NbHf (P4/nmm) | r²SCAN | calculated band gap in the presence of spin-orbit coupling: 0.00 eV; vs lab value: NbHf (phase not stated): band gap = 0 eV (a metal, no gap)
TaRbCs2Po4 (I-42m) | r2SCAN shifted to the HSE06 gap + spin-orbit coupling | calculated absorption onset relative to the band gap: 0.03 eV | direct absorption edge (α = 10 μm⁻¹): 2.07 eV | direct optical absorption coefficient α at λ = 589 nm: 11 per μm | ideal solar cell efficiency η (thickness L = 0.5 μm, direct absorption): 32.2 %